polar o-phase (Pca21) HfO2 (001) film with 4 layers of metal ions and vacuum on both sides, polar c axis, in-plane lattice parameters relaxed, as-cut surface areas, clean surfaces, faces labeled by the as-cut polarization by r2SCAN+rVV10 (remark: this method missed its lab check; the film left that phase as it relaxed, and what it became depends on the search) -> change from the bulk in the spacing between cation layers 1 and 2 (counted from the polarization's positive face) -1.2 %, change from the bulk in the spacing between cation layers 2 and 3 (counted from the polarization's positive face) 12.7 %, change from the bulk in the spacing between cation layers 3 and 4 (counted from the polarization's positive face) -1.2 %